According to r2SCAN0, tetragonal Ba8 O24 Ti1 Zr7 in P4mm has a formation energy of -3.6 eV atom⁻¹.
At the r2SCAN level, tetragonal B2 Ir2 Zn1 in I4/mmm shows a formation energy of -0.4 eV atom⁻¹.
According to r2SCAN, monoclinic Ag1 Hf15 Si16 in Cm has a formation energy of -0.7 eV atom⁻¹.
At the r2SCAN level, cubic Ni1 U1 in I2$_1$3 shows a formation energy of -0.2 eV atom⁻¹.
At the r2SCAN+rVV10 level, Mg2HgCdS4 in I-42m shows a formation energy of -1.1 eV atom⁻¹.
According to r2SCAN, orthorhombic Ge1 Ni2 Zr1 in Pnma has a formation energy of -0.6 eV atom⁻¹.
According to HSE06, monoclinic Co2 O7 P2 in P2$_1$/c has a formation energy of -2.1 eV atom⁻¹.
According to HSE06, TlAgGa2Al8S16 in I-4m2 has a formation energy of -1.0 eV atom⁻¹.
At the r2SCAN level, monoclinic O4 Sc2 Y1 in Pm shows a formation energy of -3.6 eV atom⁻¹.
At the r2SCAN+rVV10 level, CrB-type NbB in Cmcm shows a formation energy of -0.9 eV atom⁻¹.
According to r2SCANh, Ga35BN36 in P3m1 has a formation energy of -0.7 eV atom⁻¹.
At the HSE06 level, monoclinic Ba15 Ge1 O48 Ti12 Zr4 in Cm shows a formation energy of -3.2 eV atom⁻¹.
At the r2SCAN+rVV10 level, Li2SiF6 in P321 shows a formation energy of -3.4 eV atom⁻¹. Experiment gives it a formation enthalpy of -704.4 kcal/mol (298 K).
According to r2SCAN+rVV10, tetragonal Mo1 Pb1 Ti2 in P4/mmm has a formation energy of -0.2 eV atom⁻¹.
At the r2SCAN level, Pt13B2 in P-1 shows a formation energy of -0.1 eV atom⁻¹.
At the r2SCAN+U level, triclinic Ba7 Ca1 O36 Ti20 in P1 shows a formation energy of -3.1 eV atom⁻¹.